r²SCAN predicts that Ba3ZrRuO7 [I4mm] has an E_form of -2.82 eV atom⁻¹.

r2SCAN+rVV10 predicts that Cd₅GeCl₁₂ [C2/m] has an E_form of -1.33 eV atom⁻¹.

r²SCAN predicts that BaN2 [I4/mmm] has an E_form of -0.68 eV atom⁻¹. Experiment gives BaN2 (C2/c) a formation enthalpy of -172 kJ/mol, or -0.594 eV/atom.

r2SCAN+U predicts that PuBaO₄ [Pbcm] has an E_form of -3.00 eV atom⁻¹.